Compound	Symmetry	System	Theory	Result
Sc4As3S	Cmmm, #65	-	r2SCAN	r2SCAN resistivity of a square wire of width 8 nm at 300 K, including any spin-orbit correction 32.0 μΩ-cm; r2SCAN Drude scattering time τ of electrons at 300 K, including any SOC correction 19.3 fs; electrical resistivity due to phonon scattering at 77 K in the Ziman approximation, using r2SCAN with any correction for spin-orbit interaction 1.59 μΩ-cm; plasma frequency ωp (r²SCAN, with any spin-orbit correction) 3.90 eV; temperature coefficient of the phonon-limited resistivity at 300 K 0.391 % per K; resistivity along the most resistive direction divided by that along the least resistive (r²SCAN, any spin-orbit correction included) 1.05
InSbTe3	P2_1/m, #11	-	r²SCAN+rVV10	volume 32 Å³ per atom
hafnium selenide (Hf2Se3)	Cc, #9	-	r2SCAN	shear modulus 47 GPa; elastic modulus 116 GPa
barium zinc chloride (BaZnCl4)	Pbcn, #60	(001) slab	r²SCAN+rVV10	surface formation energy 0.3 J/m2